First-principles data

DFT (r2SCAN) run on InGaZnO₄ (amorphous, low density, 5.53 g/cm³), O atom (bonded to 2 In and 1 Zn; 2.02 Å from the defect) at interstitial H (charge +1; as a hydroxyl; nearest metals Zn at 2.4 Å, Zn at 2.4 Å, Zn at 2.4 Å, Ga at 2.4 Å and In at 2.7 Å) (remark: not checked against measurements; a learned potential made the glass; without the cell's charged background, about 0.2 eV higher per unit of positive charge; with the core hole its sign may differ) finished: O 1s BE shift (initial state only) vs. mean O BE of the defect-free film = -0.23 eV, initial-state oxygen 1s core-electron binding energy minus that of the same atom without the defect = 0.26 eV